* aqueous [Au(C2H7NO)(OH)], linear, singlet, ligand bound by 1 amine N, protonated at alcohol O; ligand, in any protonation state: ethanolamine: B3LYP-D4/C-PCM with no outer waters bond length from Au to the ligand's amine N 2.075 Å, bond length from Au to hydroxide 2.018 Å